Simulation summary

According to r²SCAN, Sr₅CuIr₄O₁₈ (space group P1) has a formation energy of -1.65 eV/atom. According to r²SCAN, Sm₃InS₆ (space group Pnnm) has a formation energy of -2.01 eV/atom. According to r²SCAN, HoReB₄ (space group Pbam) (remark: 4f moments left out) has a magnetic moment of 0.00 μB/atom. Measurements on the (110) surface of GaAs (F-43m) find an ionisation energy of 5.4 eV (single crystal, (110) face, cleaved surface, photoelectric yield spectra). At the r²SCAN level, the (110) surface of zinc-blende GaAs (space group F-43m) shows an ionization potential of 5.15 eV. At the band alignment in G0W0 (on r2SCAN's bands) level, the (10-14) surface of TlBO3 (space group R-3c) shows an ionisation energy by G0W0 of 8.24 eV. According to r²SCAN, Mg₅InTe₆ (space group R-3m) has a volume of 27.1 Å³/atom. According to r2SCAN+rVV10, the (001) surface of Li₂NbO₃ (space group Immm) has a surface energy of 1.21 J/m2. According to r2SCAN+rVV10, HfGeS (space group P4/nmm) has a bulk modulus of 138 GPa. According to r2SCAN+rVV10, Zn(NH₂)F (space group I2₁2₁2₁) has a bulk modulus of 27 GPa. At the r²SCAN level, a neutral missing Cd atom (VCd) in Cd₂GeAs₄ (space group Pnma) shows a change of the net moment by a vacancy of 0.00 μB. At the r²SCAN level, Ti16Ge5N12 (space group P-6m2) shows an energy above competing phases of 31 meV/atom, a cohesive energy of 6.14 eV/atom and a states at Fermi level of 0.43 per eV per atom. At the HSE06 level, BaReF₆ (space group R-3m) shows a calculated band gap of 4.07 eV.